With r2SCAN+SOC, we obtain for Mg substituting for Zn in ZrAgZn2 (Fm-3m) (1 in 16) a density of states within about 0.4 eV of the Fermi energy of 0.398 states/eV per atom.